[r²SCAN+D3(BJ)] rhombohedral Zr3S2Se4 (R3, no. 146), +2% uniaxial strain along [0001], other dimensions held: lowest ω_opt(Γ) (< 0 if imaginary) = 64.39 cm-1
[DFT-r2SCAN] Sr2LaFeO6 (Fm-3m) (remark: not the ground state): average electron effective mass = 1.13 m₀
[DFT-HSE06] tetragonal Mg3Pt4Zn (I4/mmm, no. 139): formation energy from the elements = -0.93 eV/atom
[DFT-r2SCAN] tetragonal Sr4Ag2N (I4/mmm, no. 139): V/N = 30.8 Å³ per atom